DFT results

## CaTaGe [P4/nmm], (101) surface, 10.8 Å film
optPBE-vdW results
work function Φ: 2.81 eV

## Ca2AuGe2 [C2/m]
r2SCAN results
mean atomic volume: 22.7 A^3/atom

## α-SnO [P4/nmm], Pb substituting for Sn, 1 in 16
OFR2 results
near-Fermi-level density of states (DOS, window half-width ≈ 0.4 eV): 0.046 states/eV per atom

## BaSi4O9 [P-6c2], Pb substituting for Si (4-fold site), 1 in 8
evGW0@r²SCAN results
computed widest gap in the density of states around E_F: 5.046 eV
computed energy of the lowest unoccupied state relative to the highest occupied state: 5.046 eV

## Gd2SiO5 [P21/c]
optPBE-vdW results
maximum atom-resolved spin moment: 6.777 Bohr magnetons

## TiCu9In2 [R-3m], Ge_In defect, 1 in 8
PBEsol results
near-Fermi-level density of states (DOS, window half-width ≈ 0.4 eV): 0.521 states/eV per atom

## Ca6ZrSe8 [Fm-3m], neutral Se vacancy (6-fold site), 30-atom cell, from the pure elements
r²SCAN+D3(BJ) results
remark: doubtful: it includes the strain energy of another functional's geometry
ΔE_f: 5.22 eV

## Nb4BSi(101) surface [P4/mcc], 7.6 Å film
PBEsol results
work function Φ: 3.70 eV

## magnesium carbodiimide(110) surface [I-42d], 9.5 Å film
HISS results
remark: doubtful: the cells may differ in a second way, such as a distortion that only some of them made, so their differences needn't come from the stated change
computed VBM–CBM gap: 5.78 eV

## CaNi3Al2 [P6/mmm], Ba_Ca defect, 1 in 6
optB88-vdW results
remark: doubtful: it includes the strain energy of another functional's geometry
energy of substitution: 1.34 eV

## Hf4ZrS10 [P-3m1], Sn substituting for Hf (site 2 of 2), 1 in 12
DD-r²SCANH results
computed widest gap in the density of states around E_F: 1.520 eV
computed energy of the lowest unoccupied state relative to the highest occupied state: 1.520 eV

## GdAu2Si2(100) surface [I4/mmm], 8.5 Å film
HSE12s results
magnetic moment: 1.48 μB per atom

## MnRhTe [F-43m]
WC results
magnetic moment: 1.34 μB per atom

## SrAgCuGe2 [I-4m2], Al_Ge defect, 10% Al
r²SCAN+SOC results
near-Fermi-level density of states (DOS, window half-width ≈ 0.4 eV): 0.328 states/eV per atom

## Ba3Au2Zn2P4 [P-3m1], Ag_Zn defect, 1 in 8
HSE06 results
energy of substitution: 0.49 eV

## FeBi2F8(001) surface [C2/m], 8.8 Å film
HISS results
VBM depth below vacuum: 5.66 eV

## SrRhGe2Si [I4mm], neutral Rh vacancy, 45-atom cell, from the pure elements
PBEsol results
ΔE_f: 2.44 eV

## CdSnAsSb [Cc], (010) surface, 13.4 Å film
r2SCAN results
electron affinity (EA): 4.33 eV

## Mg5Al9 [R-3m], Si_Al defect (site 1 of 3), 1 in 36
HSE06 results
near-Fermi-level density of states (DOS, window half-width ≈ 0.4 eV): 0.363 states/eV per atom

## Cu2CdIn2Se5 [Cm], (010) surface, 6.2 Å film
HSE12 results
VBM depth below vacuum: 5.09 eV

## Ti3Mo2Ni [P4/mmm], v_Mo× defect, 24-atom cell
HSE06 results
near-Fermi-level density of states (DOS, window half-width ≈ 0.4 eV): 0.799 states/eV per atom

## Pb4SnSe2Te3(100) surface [I4mm], 6.7 Å film
WC results
computed E_g (direct): 0.686 eV

## Ti3Bi [C2], v_Bi× defect, 32-atom cell
r2SCAN results
near-Fermi-level density of states (DOS, window half-width ≈ 0.4 eV): 1.028 states/eV per atom

## CsCrP2S7 [C2]
r2SCAN results
maximum atom-resolved spin moment: 2.846 Bohr magnetons

## Zr4C2SbS [P-6m2], Hf_Zr defect (site 1 of 2), 1 in 16
LDA results
remark: doubtful: it includes the strain energy of another functional's geometry
energy of substitution: 0.08 eV

## full-Heusler MnFe2Ge(110) surface, 7.9 Å film
r2SCAN results
remark: doubtful
work function Φ: 4.53 eV

## NbCo6Al5(010) surface [Cmmm], 12.2 Å film
r2SCAN results
near-Fermi-level density of states (DOS, window half-width ≈ 0.2 eV): 0.434 states/eV per atom
spin polarisation in the vicinity of the Fermi level: 37.45 %
maximum atom-resolved spin moment: 0.876 Bohr magnetons

## NaScIn2Cl6 [R3], Sc_In× defect (site 1 of 2), 30-atom cell, from the pure elements
r²SCAN+rVV10 results
remark: doubtful
ΔE_f: -0.56 eV

## Ca6YSe8 [I4/mmm], Cd_Ca defect, 1 in 12
PBEsol results
energy of substitution: 3.37 eV

## RaMnSbF(101) surface [P4/nmm], 8.2 Å film
HSE06 results
remark: not the ground state; doubtful
work function Φ: 1.65 eV

## SnGe2Te3 [P3m1], ultrathin sheet, 2 layers
rVV10 results
remark: doubtful
work function Φ: 3.80 eV

## Ti2TaNb3 [P-1]
HSE06 results
remark: doubtful: it includes the strain energy of another functional's geometry
E_f: 0.05 eV/atom